Simulation summary

Compound, System, Method, Remark, Result
bare (110) face of tungsten, "reaction [C2H6N]* + HfI4 → I* + [C2H6N]HfI3 at a full inhibitor layer of bis(dimethylamino)dimethylsilane (bound by SiMe2(NMe2)2 → SiC4H12N* + C2H6N*; 1.3 per nm²), 1.48 nm² slab cell, gas phase at 10 Pa", transition-state theory on r²SCAN+rVV10, not checked against measurements; an unconfirmed saddle; with estimated vibrations, "log10 of the first-order pre-exponential factor for reaction of the adsorbed species in s⁻¹ at 250 °C 12.1; common logarithm of the forward reaction rate coefficient (per second, from the adsorbed state) at 250 °C 5.4; base-10 logarithm of the reactive sticking coefficient, 250 °C -7.9"
bare TiN(100) slab, "reaction Mo(CO)6 → Mo(CO)5* + CO* at a full inhibitor layer of octylphosphonic acid (bound by OctPO3H2 → PC8H18O3* + ½ H2; 5.0 per nm²), less one molecule per cell,, 1.78 nm² slab cell, gas phase at 10 Pa", transition-state theory on r²SCAN+rVV10, "not checked against measurements; a surface atom is drawn up, over an unknown barrier; from a constrained structure, not a true saddle; its electronic state is in doubt; with estimated vibrations", "log10 of the first-order pre-exponential factor for reaction of the adsorbed species in s⁻¹ at 250 °C 10.6; common logarithm of the forward reaction rate coefficient (per second, from the adsorbed state) at 250 °C -56.1"
bare (111) face of copper, "reaction CoCp(CO)2 → Co(CO)2* + C5H5* (CoCp(CO)2 = dicarbonyl(cyclopentadienyl)cobalt) at a full inhibitor layer of butanethiol (bound by BuSH → C4H9S* + ½ H2; 6.1 per nm²), 1.48 nm² slab cell, gas phase at 10 Pa", transition-state theory on r²SCAN+rVV10, "not checked against measurements; a structure isn't fully relaxed; from a constrained structure, not a true saddle; the inhibitors move aside, over an unknown barrier; with estimated vibrations", "log10 of the first-order pre-exponential factor for reaction of the adsorbed species in s⁻¹ at 250 °C 12.6; common logarithm of the forward reaction rate coefficient (per second, from the adsorbed state) at 250 °C -46.9"
bare (0001) face of ruthenium, "reaction Hf(NMe2)4 → Hf(NMe2)3* + NMe2* (Hf(NMe2)4 = tetrakis(dimethylamido)hafnium) at a full inhibitor layer of benzenethiol (bound by PhSH → C6H5S* + ½ H2; 1.9 per nm²), 1.57 nm² slab cell, gas phase at 10 Pa", transition-state theory on r²SCAN+rVV10, "not checked against measurements; an unconfirmed saddle; the inhibitors move aside, over an unknown barrier; with estimated vibrations", "log10 of the first-order pre-exponential factor for reaction of the adsorbed species in s⁻¹ at 250 °C 8.6; common logarithm of the forward reaction rate coefficient (per second, from the adsorbed state) at 250 °C -7.6"
amorphous HfO2 with 6.7 OH per nm², "reaction O-H* + Hf(NMe2)4 → O-Hf(NMe2)3* + HNMe2 (Hf(NMe2)4 = tetrakis(dimethylamido)hafnium) at a full inhibitor layer of p-toluidine (bound by toluidine + OH* → C7H8N* + H2O; 4.2 per nm²), less one molecule per cell,, 1.19 nm² cell, gas at 10 Pa", transition-state theory on r²SCAN+rVV10, "not checked against measurements; from a constrained structure, not a true saddle; one patch of a glass that a learned potential made; with estimated vibrations", "log10 of the first-order pre-exponential factor for reaction of the adsorbed species in s⁻¹ at 250 °C 9.9; common logarithm of the forward reaction rate coefficient (per second, from the adsorbed state) at 250 °C -17.5"